Computed values

[ωB97M(2) with measured sublimation enthalpies] WCl5(g) + 5 HI(g) -> W(s) + 5/2 I2(g) + 5 HCl(g) (remark: the same calculation in ωB97M-V missed its lab check): reaction enthalpy at 298 K = 0.72 eV
[ωB97M-V with measured sublimation enthalpies] reaction Pt(CH3)2(CO)2(g) + chd(g) → Pt(s) + C6H6(g) + 2 CO(g) + 2 CH4(g), chd: 1,3-cyclohexadiene (remark: this method missed its lab check): reaction enthalpy at 298 K = -2.06 eV
[ωB97M(2) with measured sublimation enthalpies and rev-vdW-DF2's formation energy of the solid] reaction Ti(CH3CH(CH3)O)4(g) + 2 Al(CH3)3(g) → TiAl(s) + Al(CH3CH(CH3)O)(CH3)2(g) + 5/6 CH3CH2CH3(g) + 13/6 CH3CHCH2(g) + 1/3 CH3CCH(g) + 3 CO(g) + 6 H2(g) (remark: the same calculation in ωB97M-V missed its lab check): reaction enthalpy at 298 K = 8.61 eV
[ωB97M(2) with measured sublimation enthalpies and rev-vdW-DF2's formation energy of the solid] reaction ScCp2Cl(g) + 10 SiHCl3(g) → ScSi(s) + 6 SiCl4(g) + 3 SiCl2(g) + 5 C2H2(g) + 9/2 H2(g) + HCl(g) (remark: the same calculation in ωB97M-V missed its lab check): reaction enthalpy at 298 K = 16.89 eV
[CCSD(T) with measured sublimation enthalpies and rev-vdW-DF2's formation energy of the solid] reaction 2 NiCp2(g) + 3 Al(CH3)3(g) → Ni2Al3(s) + 69/14 CpH(g) + 61/14 CH4(g): reaction enthalpy at 298 K = -3.67 eV
[CCSD(T) with measured sublimation enthalpies] net reaction Rh(CH2CHCH2)(CO)2 (gas) + 7/2 O3 (gas) ⟶ Rh (solid) + 5 CO2 (gas) + 5/2 H2O (gas): reaction enthalpy at 298 K = -29.90 eV
[CCSD(T) with measured sublimation enthalpies and rev-vdW-DF2's formation energy of the solid] the reaction 5 Mo(C6H6)2(g) + 6 SiH3Cl(g) → Mo5Si3(s) + 10 C6H6(g) + 3 SiCl2(g) + 9 H2(g): reaction enthalpy at 298 K = -7.70 eV
[ωB97M-V with measured sublimation enthalpies] reaction Ru(hfac)2(CO)2(g) + 12 O3(g) + 5 H2(g) → Ru(s) + 6 CO2(g) + 6 CO(g) + 12 O2(g) + 12 HF(g), hfac: hexafluoroacetylacetonate (remark: this method missed its lab check): reaction enthalpy at 298 K = -50.14 eV
[ωB97M-V with measured sublimation enthalpies and rev-vdW-DF2's formation energy of the solid] reaction 13 Al(CH3)3(g) + 5/2 [NiCl2]2(g) → Ni5Al3(s) + 10 Al(CH3)2Cl(g) + 19 CH3(g) (remark: this method missed its lab check): reaction enthalpy at 298 K = 13.84 eV
[ωB97M-V with measured sublimation enthalpies and rev-vdW-DF2's formation energy of the solid] reaction 5 Sc(MeCp)3(g) + 9/2 SiCl4(g) → Sc5Si3(s) + 15 cyclo[C(CH2)CHCHCHCH](g) + 3/2 SiCl2(g) + 15 HCl(g) (remark: this method missed its lab check): reaction enthalpy at 298 K = 43.56 eV
[ωB97M(2) with measured sublimation enthalpies and rev-vdW-DF2's formation energy of the solid] the reaction Ni(CH2CHCH2)Cp(g) + 13 AlH(CH3)2(g) → NiAl3(s) + Al(CH2CHCH2)(CH3)2(g) + AlCp(g) + 8 Al(CH3)3(g) + 13/2 H2(g) (remark: the same calculation in ωB97M-V missed its lab check): reaction enthalpy at 298 K = -5.56 eV
[ωB97M(2) with measured sublimation enthalpies] the reaction Cu(acac)2(g) + 2/7 (CH3)3CNH2(g) → Cu(s) + 2 CH3CHO(g) + 16/7 CH3CCH(g) + 2/7 CO(g) + 2/7 NO(g) + 5/7 O2(g), acac: acetylacetonate (remark: the same calculation in ωB97M-V missed its lab check): reaction enthalpy at 298 K = 8.34 eV
[ωB97M(2) with measured sublimation enthalpies] reaction 1/2 [CoCl2]2(g) + 1/2 Si2H6(g) → Co(s) + SiCl2(g) + 3/2 H2(g) (remark: the same calculation in ωB97M-V missed its lab check): reaction enthalpy at 298 K = -0.29 eV
[ωB97M(2) with measured sublimation enthalpies] reaction Ni(Me-amd)2(g) + 8 N2O(g) → Ni(s) + 4 CO2(g) + 4 HCN(g) + 7 H2(g) + 8 N2(g), Me-amd: N,N'-dimethylacetamidinate (remark: the same calculation in ωB97M-V missed its lab check): reaction enthalpy at 298 K = -18.28 eV
[ωB97M(2) with measured sublimation enthalpies] reaction Mo((CH3)3CN)2Cl2(g) + chd(g) → Mo(s) + C6H6(g) + 2 CH3C(CH2)CH3(g) + H2(g) + N2(g) + 2 HCl(g), chd: 1,3-cyclohexadiene (remark: the same calculation in ωB97M-V missed its lab check): reaction enthalpy at 298 K = 1.52 eV
[ωB97M(2) with measured sublimation enthalpies] reaction Ir(CH2CHCHCH2)Cp(g) + 2/11 (CH3)3CNH2(g) → Ir(s) + CpH(g) + 25/22 CH2CHCHCH2(g) + 2/11 HCN(g) (remark: the same calculation in ωB97M-V missed its lab check): reaction enthalpy at 298 K = 1.24 eV
[CCSD(T) with measured sublimation enthalpies and rev-vdW-DF2's formation energy of the solid] reaction MoH2Cp2(g) + 2 SiH4(g) → MoSi2(s) + 10/3 C2H2(g) + 10/3 CH4(g): reaction enthalpy at 298 K = 0.47 eV
[ωB97M-V with measured sublimation enthalpies and rev-vdW-DF2's formation energy of the solid] 5 Ti(N(CH3)2)4 + 9 SiH2Cl2 → Ti5Si3 + 6 SiHCl3 + 20 CH3NCH2 + 16 H2 (Ti5Si3 solid, all other species gaseous) (remark: this method missed its lab check): reaction enthalpy at 298 K = 19.76 eV
[CCSD(T) with measured sublimation enthalpies and rev-vdW-DF2's formation energy of the solid] the reaction Ti(CH3)Cl3(g) + 33/8 SiH2I2(g) → TiSi2(s) + 1/4 SiI3CH3(g) + 15/8 SiI4(g) + 9/4 H2(g) + 3/4 CH4(g) + 3 HCl(g): reaction enthalpy at 298 K = 0.37 eV
[CCSD(T) with measured sublimation enthalpies and rev-vdW-DF2's formation energy of the solid] reaction Ti(CH3)2Cp2(g) + 5 Al(CH3)3(g) + 17/2 H2(g) → Al3Ti(s) + 2 AlCp(g) + 17 CH4(g): reaction enthalpy at 298 K = -8.10 eV
[ωB97M-V with measured sublimation enthalpies and rev-vdW-DF2's formation energy of the solid] the reaction Ni(tmeda)Cl2(g) + 8/3 SiH3N(CH3)2(g) → NiSi2(s) + tmeda(g) + 2/3 SiHCl3(g) + 8/3 HN(CH3)2(g) + 7/3 H2(g), tmeda: tetramethylethylenediamine (remark: this method missed its lab check): reaction enthalpy at 298 K = -0.91 eV
[CCSD(T) with measured sublimation enthalpies and rev-vdW-DF2's formation energy of the solid] the reaction Ti(N(CH3)2)3Cp(g) + SiCl4(g) + 8 H2(g) → TiSi(s) + 3 HCN(g) + 8 CH4(g) + 4 HCl(g): reaction enthalpy at 298 K = 0.78 eV
[CCSD(T) with measured sublimation enthalpies and rev-vdW-DF2's formation energy of the solid] reaction NbH3Cp2(g) + 2 SiHCl3(g) + 3/2 H2(g) → NbSi2(s) + 2 CpH(g) + 6 HCl(g): reaction enthalpy at 298 K = 3.76 eV
[ωB97M(2) with measured sublimation enthalpies and rev-vdW-DF2's formation energy of the solid] reaction Ni(iPr-amd)2(g) + AlH(CH3)2(g) → NiAl(s) + HiPr-amd(g) + CH3CHCH2(g) + CH3CCH(g) + CH3CN(g) + HCN(g) + 5/2 H2(g) + CH4(g), HiPr-amd: N,N'-diisopropylacetamidine, iPr-amd: N,N'-diisopropylacetamidinate (remark: the same calculation in ωB97M-V missed its lab check): reaction enthalpy at 298 K = 2.28 eV
[ωB97M(2) with measured sublimation enthalpies and rev-vdW-DF2's formation energy of the solid] reaction Cu(hfac)2(g) + Al(CH3CH(CH2)CH3)3(g) → CuAl(s) + 2 Hhfac(g) + 1/2 CH3CH(CH3)CH3(g) + 5/2 CH3C(CH2)CH3(g), Hhfac: hexafluoroacetylacetone (enol), hfac: hexafluoroacetylacetonate (remark: the same calculation in ωB97M-V missed its lab check): reaction enthalpy at 298 K = 0.21 eV
[CCSD(T) with measured sublimation enthalpies and rev-vdW-DF2's formation energy of the solid] reaction 13 Al(CH3CH(CH2)CH3)3(g) + 9 Cu(P(CH3)3)(acac)(g) → Cu9Al4(s) + 9 Al(CH3CH(CH2)CH3)2(acac)(g) + 21 CH3C(CH2)CH3(g) + 9 P(CH3)3(g) + 21/2 H2(g), acac: acetylacetonate: reaction enthalpy at 298 K = -8.58 eV